| Crystal | Symmetry | Case | Method | Remark | Result |
|---|---|---|---|---|---|
| rhombohedral germanium monotelluride (112̄0) | - | 12.7 Å film | DFT-LDA | - | specific surface energy 0.42 J/m2 |
| Pb5S4Te | R-3m | - | HSE03 | - | computed E_gap 0.85 eV |
| gamma-cuprous chloride (110) | - | 9.4 Å film | PET-OMAD-S+D3(BJ) (machine-learned potential) | - | specific surface energy 0.25 J/m2 |
| diamond cubic silicon | - | - | GGA-PBE | - | maximum phonon frequency at Γ (simulation cell) 503.5 1/cm |
| BiCaS₂F | P4/nmm | two-dimensional crystal, 1 layer | DFT-LDA | - | computed smallest valence-to-conduction band gap at the same k-point 0.648 eV |
| potassium bismuth sulfide (KBiS₂) | R3̄m | - | DFT-LDA | doubtful: it includes the strain energy of another functional's geometry | ΔEf -0.91 eV per atom |
| Nb₂TiHf₃N₆ | C2/m | - | PET-OMAD-S (machine-learned potential) | - | lowest q = 0 optical phonon frequency ν_opt (minus sign if imaginary) 86.85 1/cm |
| titanium monoxide (TiO) | P6̄2m | (101̄0) face, 11.4 Å film | GGA-PBE | - | density of states N(E) averaged over approximately EF ± 0.2 eV 0.565 states/eV per atom |